Computed values

According to r2SCAN, an O atom (bonded to 1 In and 2 Zn; 3.03 Å from the defect) at an O vacancy holding one H (charge +1; as H on metal; the missing O was bonded to 2 In and 1 Zn; nearest metals In at 2.1 Å, Zn at 2.5 Å, In at 2.6 Å, Zn at 2.9 Å and Zn at 3.7 Å) in reduced-density amorphous InGaZnO<sub>4</sub> (ρ = 4.75 g cm⁻³) (remark: such values missed their lab check; a learned potential made the glass) has a ¹⁷O quadrupole coupling constant (C_Q) of 5.23 MHz and an asymmetry parameter of the nuclear quadrupole interaction of 0.63.
At the r2SCAN level, an O atom (bonded to 2 Ga and 1 Zn; 3.84 Å from the defect) at an O vacancy (charge +2; the missing O was bonded to 4 Zn; nearest metals Zn at 2.2 Å, Zn at 2.6 Å, Zn at 3.0 Å, Ga at 3.1 Å and Zn at 3.2 Å) in non-crystalline Ga-Zn oxide of metal composition Ga:Zn = 1:2 (remark: such values missed their lab check; a learned potential made the glass) shows a ¹⁷O quadrupole coupling constant (C_Q) of 5.19 MHz and an asymmetry parameter of the nuclear quadrupole interaction of 0.23.
At the r2SCAN level, an O atom (bonded to 3 In and 1 Ga; 3.91 Å from the defect) at interstitial H (charge -1; as a hydroxyl; nearest metals Ga at 2.4 Å, In at 2.5 Å, Ga at 3.0 Å, In at 3.3 Å and Ga at 3.3 Å) in amorphous oxide with a metal composition of In:Ga:Zn = 1:2:1 (remark: such values missed their lab check; a learned potential made the glass; metals trap two of the electrons, and in HSE06 such forms are almost never as stable as charge +1; includes a lasting rearrangement of the glass) shows a ¹⁷O quadrupole coupling constant (C_Q) of 3.90 MHz and an asymmetry parameter of the nuclear quadrupole interaction of 0.71.
At the r2SCAN level, an O atom (bonded to 3 In and 1 Zn; 3.32 Å from the defect) at an O vacancy (charge +2; the missing O was bonded to 2 In and 1 Zn; nearest metals Zn at 2.1 Å, In at 2.4 Å, In at 2.4 Å, Zn at 3.0 Å and In at 3.3 Å) in amorphous oxide with a metal composition of In:Ga:Zn = 5:1:6 (remark: such values missed their lab check; a learned potential made the glass; includes a lasting rearrangement of the glass) shows a ¹⁷O quadrupole coupling constant (C_Q) of 1.87 MHz and an asymmetry parameter of the nuclear quadrupole interaction of 0.85.